Simulation summary

When a Ga atom (bonded to 4 O; 3.86 Å from the defect) at an O vacancy (charge +2; the missing O was bonded to 3 Ga; nearest metals Ga at 2.2 Å, Ga at 2.3 Å, Ga at 2.3 Å, Ga at 3.4 Å and In at 3.4 Å) in a-InGaO (In:Ga = 1:5) is calculated with r2SCAN (remark: not checked against measurements; a learned potential made the glass; without the cell's charged background, about 0.2 eV higher per unit of positive charge; with the core hole its sign may differ), the initial-state Ga 1s binding-energy shift (relative to its element's mean in the defect-free film) is 0.07 eV and the initial-state Ga 1s binding-energy shift (relative to the same atom without the defect) is 0.03 eV.